Computed values

Ba2CuO3, (001) film, about 13 Å thick (on the ordered crystal's own axes), with Sr for the outermost Ba; GGA-PBEsol; calculated Eg 0.00 eV